optB88-vdW//r2SCAN+rVV10 run on amorphous Si3N4 with surface densities of 4.3 NH2 and 4.3 NH per nm², reaction N-H* + HfCl4 → N-HfCl3* + HCl at a full inhibitor layer of trichloro(propyl)silane (bound by Si(nPr)Cl3 + H* → SiC3H7Cl2* + HCl; 2.6 per nm²), surface cell area 1.16 nm² (remark: not checked against measurements; an unconfirmed saddle; its edge-sharing tetrahedra may be unusually reactive; one patch of a glass that a learned potential made; the slab has a lower form) finished: apparent activation energy relative to the separated reactants = 1.36 eV, activation barrier relative to the adsorbed state = 2.17 eV, ΔE_TS = E_TS(with inhibitor) − E_TS(without inhibitor), best site on each surface = 2.58 eV
PBEsol ΔSCF on r2SCAN+rVV10 geometries run on pristine p(2×2)-reconstructed Ge(100) with buckled dimers, C atom (in CH3; bonded to 3 H, and to Ge of the surface) of reacted GaMe3 (split into C2H6Ga (on Ge) and CH3 (on Ge)), areal coverage of 0.78 per square nanometer (remark: not checked against measurements; other products may be lower) finished: chemical shift ΔE_b of the C 1s core level relative to C with 3 H and one Ga as bonded neighbours in an isolated Ga(CH3)3 molecule = -1.08 eV
transition-state theory on rev-vdW-DF2//r2SCAN+rVV10 run on amorphous SiO2 with 4.1 OH per nm², reaction O-H* + RuO4 → O-RuO3(OH)* at a full inhibitor layer of 1,3-dimethylimidazol-2-ylidene (bound by IMe + H* → C5H9N2*; 0.7 per nm²), 1.45 nm² cell, gas at 10 Pa (remark: not checked against measurements; one patch of a glass that a learned potential made; the slab has a lower form; with estimated vibrations) finished: log10 of the forward rate constant from the adsorbed state (s⁻¹) at 250 °C = -0.8
transition-state theory on RPBE with rev-vdW-DF2's prefactor run on lone silicon adatom on otherwise adsorbate-free β-Mo2N(001) (remark: the same calculation in r2SCAN+rVV10 missed its lab check on barriers) finished: hopping rate per path in the easiest direction at 25 °C = 1.8e-11 s⁻¹, hopping rate per path in the easiest direction at 100 °C = 9.7e-07 s⁻¹, hopping rate per path in the easiest direction at 250 °C = 0.25 s⁻¹, hopping rate per path in the easiest direction at 400 °C = 250 s⁻¹
DFT-r2SCAN run on non-crystalline InGaZnO4, O atom (bonded to 1 In and 2 Ga; 2.81 Å from the defect) at an O vacancy holding one H (charge -1; as H on metal; the missing O was bonded to 1 In, 1 Ga and 1 Zn; nearest metals In at 1.5 Å, Ga at 1.6 Å, Ga at 2.6 Å, Ga at 3.5 Å and Ga at 3.6 Å) (remark: not checked against measurements; a learned potential made the glass; the structure isn't a minimum in HSE06; metals trap two of the electrons, and in HSE06 such forms are almost never as stable as charge +1; without the cell's charged background, about 0.2 eV higher per unit of positive charge; with the core hole its sign may differ) finished: initial-state chemical shift of the O 1s binding energy from its mean in the defect-free film = -0.18 eV, O 1s binding energy shift without final-state effects, relative to the same atom in the absence of the defect = -0.07 eV
RPBE + defect scattering theory run on Rh [Fm-3m, #225], hydrogen interstitial defect (H_i) finished: dilute-limit defect resistivity per at.% = 0.159 μΩ cm per at.%
ωB97M-V//PBE0-D3(BJ) run on gaseous ReCl2 finished: energy of the quartet relative to the sextet = 56.0 kJ/mol
B3LYP-D4/C-PCM run on the first intermediate in the aqueous cleavage of the Ga-P bond of GaCl2(H2O)-PH2 (a cluster model of GaP) by H3PO4, 3 further explicit waters, etchant at 1 mol/L, a path on which the metal first binds the new group; at this point: with the bond whole and a new group other than water on the metal finished: internuclear distance of the scissile Ga–P bond to the leaving group = 2.331 Å
DFT-PBEsol run on wurtzite BN, 180° domain wall, (10-10) wall plane, (10-10) inversion domain boundary, IDB* structure, ε_xx = ε_yy = +2% with z ∥ c (remark: not checked against measurements) finished: γ_DW = 751 mJ/m², ΔE‡ for a one-step displacement of the whole domain wall, per wall area = 1532.6 mJ/m², change in polarization across the domain wall = 413.5 μC cm⁻²
DLPNO-CCSD(T)/CBS//B3LYP-D4 plus ωB97M-V/SMD solvation run on HF2⁻-mediated Si–O bond scission in the SiO2 model cluster SiF3-OSiH3 in water, 1 M etchant, 3 more waters treated explicitly, associative channel (remark: this method missed its lab check) finished: Gibbs free energy of the reactant complex relative to the separated reactants at 25 °C = 30.8 kJ/mol, ΔG for forming the first intermediate, an adduct, from the separate reactants at 25 °C = -17.4 kJ/mol, ΔG(isolated reactants → TS2) at 25 °C (Si-F formation and 2 H transfers in TS2) = 5.9 kJ/mol, Gibbs free energy change from the separated reactants to the second intermediate, an adduct, at 25 °C = -19.7 kJ/mol, Gibbs free energy of the third intermediate (adduct) relative to the separated reactants at 25 °C = -33.7 kJ/mol, ΔG_TS4 relative to the sum of the isolated reactants (Si-O scission, T = 25 °C) = -13.4 kJ/mol
DFT-r2SCAN run on O vacancy in the vicinity of the a-InGaZnO4/a-Al2O3 interface, site with 2 In and 2 Zn neighbors in amorphous InGaZnO4, 5.1 Å away from interface 2 (remark: one site in one model; one charge is only metastable; the glass itself may hold the carrier; includes a wider rearrangement of the stack; not converged with the cell's size; a lower structure may be missing; the same calculation in HSE06 missed its lab check) finished: (+2/+1) charge transition level above the a-InGaZnO4 VBM = 2.36 eV, (+2/0) charge transition level above the a-InGaZnO4 VBM = 1.75 eV
r2SCAN-D4//PBE0-D3(BJ) run on gas-phase reaction ZrF4 + NH3 → ZrF3(NH2) + HF (remark: not checked against measurements) finished: ΔrH(298 K) = 115.9 kJ/mol
r2SCAN+rVV10//rev-vdW-DF2 run on the reaction AlClF2* → AlClF* + F* on Al/Ni-terminated NiAl(110) (remark: the same calculation in rev-vdW-DF2 missed its lab check) finished: reaction barrier measured from the adsorbed reactant = 0.92 eV, transition-state energy referenced to the vapour-phase reactant = -1.27 eV
B2GP-PLYP-D3(BJ)//ωB97X-D3(BJ) run on reaction NiHCl(g) + e⁻ → NiCl⁺(g) + H⁻(g) + e⁻ (remark: not checked against measurements) finished: thermodynamic threshold energy at 0 K = 11.08 eV
B2GP-PLYP-D3(BJ)//ωB97X-D3(BJ) run on gas-phase dissociation SnH2(OMe2) → SnH(OMe2) + H (remark: not checked against measurements) finished: bond cleavage energy at 0 K = 2.66 eV
DFT-PBEsol run on wurtzite ZnO with La on 12.5% of the cation sites and compensating vacancies on 6.25% of the cation sites, stress-free, one quasi-random Zn39La6O48 cell, single domain (remark: not checked against measurements) finished: piezoelectric coefficient e33 = 1.30 C m⁻², piezoelectric coefficient e31 = -0.47 C m⁻², piezoelectric coefficient e15 = -0.53 C m⁻², effective piezoelectric stress coefficient e31,f of a clamped film = -1.17 C m⁻²